First-principles data

## MoMgK4N4 (I222, No. 23)
PBEsol results
volume: 18.3 Å³/atom

## Sn4In (Cmmm, No. 65), wavelength: 532, thickness: 10
PBEsol, for the best-conducting or the mean polarisation results
energy of the lowest plasmon for the best-conducting or the mean polarisation: 12.95 eV

## Cd2LaTlSe4 (P-3m1, No. 164)
r²SCAN results
net magnetic moment: 0.00 μB/atom

## In2HgSe2 (P-3m1, No. 164)
HSE06 results
theoretical least direct gap: 1.06 eV